Computed values

According to r²SCAN+D3(BJ), C₂ZnN₂Se₂ [C2/m] (at 0.5 GPa) has a lattice parameter a of 12.09 Å, a b of 3.652 Å, a unit cell dimension c of 5.753 Å, a crystal density of 3.606 g/cc, an average nearest-neighbour interatomic distance of 1.552 Å and an avg. NN distance at the Zn site (4 neighbors) of 2.566 Å. At the HSE06+D3 level, SnBiSe₃ [R3̄] (+0.8% biaxial strain in the (0001) plane) shows a lattice parameter a of 7.080 Å, a unit cell dimension c of 20.84 Å, a crystal density of 6.218 g/cc, an average nearest-neighbour interatomic distance of 2.635 Å, a shortest Bi nearest-neighbour distance of 2.961 Å and a largest Bi–ligand distance in the first coordination shell of 3.009 Å. According to r2SCAN, Ni₅CuGa₄ [P4/mmm] (-2.4% biaxial strain in the (001) plane) has a lattice parameter a of 2.811 Å, a unit cell dimension c of 14.72 Å, a crystal density of 9.079 g/cc, an average nearest-neighbour interatomic distance of 2.464 Å, a shortest Ni nearest-neighbour distance of 2.434 Å and a largest Ni–ligand distance in the first coordination shell of 2.993 Å. At the HSE06 level, RbLi₃S₂ [C2/m] (+0.75% biaxial strain in the (100) plane) shows a lattice parameter a of 15.94 Å, a b of 4.177 Å, a unit cell dimension c of 8.319 Å, a crystal density of 2.261 g/cc, an average nearest-neighbour interatomic distance of 2.514 Å and a shortest Li nearest-neighbour distance of 2.280 Å. According to PBEsol, TaMnCo₂ [P4/mmm] (spins parallel) has a lattice parameter a of 3.669 Å, a unit cell dimension c of 3.553 Å, a crystal density of 12.28 g/cc and an average nearest-neighbour interatomic distance of 2.554 Å. At the r2SCAN level, Cu6Si [R-3m] shows a lattice parameter a of 4.030 Å, a unit cell dimension c of 17.28 Å, a crystal density of 8.390 g/cc and an average nearest-neighbour interatomic distance of 2.439 Å. According to r2SCAN, Ti₂TaNbCo₄Al₄ [Cm] (-1.5% biaxial strain in the (001) plane) has a lattice parameter a of 5.770 Å, a b of 8.380 Å, a unit cell dimension c of 6.894 Å, a crystal density of 7.266 g/cc, an average nearest-neighbour interatomic distance of 2.477 Å and a shortest Ta nearest-neighbour distance of 2.636 Å. At the PBEsol level, MnFe2Al4 [R-3m] (remark: doubtful) shows a lattice parameter a of 4.140 Å, a unit cell dimension c of 18.63 Å, a crystal density of 4.947 g/cc, an average nearest-neighbour interatomic distance of 2.433 Å, a shortest Mn nearest-neighbour distance of 2.508 Å and a largest Mn–ligand distance in the first coordination shell of 2.684 Å.